Calculated properties

Crystal & Symmetry & System & Theory & Remark & Result \\
\hline
β-silicon nitride & - & gallium replacing silicon (Ga_Si), total magnetic moment 1 μB for q = 0 and 0 μB for q = -1 & HISS & such values missed their lab check & E_em^vert (e⁻ capture, initial q = 0) 4.51 eV; vertical photoionization energy for electron emission from charge state -1 6.45 eV; vertical emission energy for radiative hole capture at charge state -1 0.17 eV; optical ionization energy (vertical) for hole detrapping from charge 0 2.11 eV \\
diamond cubic silicon & - & substitutional platinum complexed with substitutional tin (Pt_Si–Sn_Si), total magnetic moment 0 μB for q = +2 and 1 μB for q = +1 & r²SCAN & one charge would lose its carrier to a band; such energies were too low in their lab check & E_em^vert (e⁻ capture, initial q = +2) 0.76 eV \\
α-Al2O3 & R-3c & Ca on Al's site, net spin 3 μB at charge +2 and 2 μB at charge +1 & DD-r2SCAN & the spin is unsure; such values missed their lab check & E_em^vert (e⁻ capture, initial q = +2) 6.97 eV; optical ionization energy (vertical) for hole detrapping from charge +2 3.18 eV \\
monoclinic hafnium oxide & P21/c & arsenic replacing oxygen (As_O), O site surrounded by 3 Hf atoms averaging 2.08 Å away, m_tot(q = 0) = 1 μB, m_tot(q = -1) = 0 μB & HSE & one charge is never the lowest (negative U); such energies were too low in their lab check & E_em^vert (e⁻ capture, initial q = 0) 1.29 eV; vertical photoionization energy for electron emission from charge state -1 3.17 eV \\
α-quartz SiO2 & P3221 & Fe on Si's site, net spin 5 μB at charge -1 and 4 μB at charge -2 & DD-r2SCAN & such values missed their lab check & E_em^vert (e⁻ capture, initial q = -1) 0.38 eV; vertical photoionization energy for electron emission from charge state -2 2.96 eV; vertical emission energy for radiative hole capture at charge state -2 7.62 eV; optical ionization energy (vertical) for hole detrapping from charge -1 10.20 eV \\
monoclinic zirconia & - & tungsten replacing zirconium (W_Zr), total magnetic moment 2 μB for q = 0 and 3 μB for q = -1 & DD-r2SCAN & the host also self-traps holes; such values missed their lab check & vertical emission energy for radiative hole capture at charge state -1 3.79 eV \\
β-gallium oxide & C2/m & interstitial carbon (C_i), total magnetic moment 0 μB for q = +2 and 1 μB for q = +1 & DD-r2SCAN & one charge is never the lowest (negative U); the host also self-traps holes; such values missed their lab check & vertical emission energy for radiative hole capture at charge state +1 2.85 eV \\
hexagonal gallium nitride & - & arsenic replacing nitrogen complexed with a missing gallium atom (As_N–V_Ga), total magnetic moment 0 μB for q = -1 and 1 μB for q = -2 & DD-r2SCAN & the same atoms are lower as another defect; a lower electronic state was found; one charge is never the lowest (negative U); such values missed their lab check & E_em^vert (e⁻ capture, initial q = -1) 0.49 eV; vertical photoionization energy for electron emission from charge state -2 1.69 eV; vertical emission energy for radiative hole capture at charge state -2 2.00 eV; optical ionization energy (vertical) for hole detrapping from charge -1 3.20 eV \\
4H-SiC & P63mc & interstitial W, net spin 1 μB at charge +3 and 0 μB at charge +2 & HISS & such values missed their lab check & E_em^vert (e⁻ capture, initial q = +3) 2.36 eV; vertical photoionization energy for electron emission from charge state +2 3.25 eV; vertical emission energy for radiative hole capture at charge state +2 0.43 eV; optical ionization energy (vertical) for hole detrapping from charge +3 1.32 eV \\
IGZO & P2/m & sulfur replacing oxygen (S_O), ordered cation arrangement, at the O site with 2 Ga and 2 Zn nearest neighbours, mean distance 1.99 Å, net magnetization 1 μB in charge state +3 and 0 μB in charge state +2, metastable structure in charge state +3 & r²SCAN & one charge is never the lowest (negative U); an unsure charge correction; one charge would lose its carrier to a band; such energies were too low in their lab check & E_em^vert (e⁻ capture, initial q = +3) 1.59 eV; optical ionization energy (vertical) for hole detrapping from charge +3 0.20 eV \\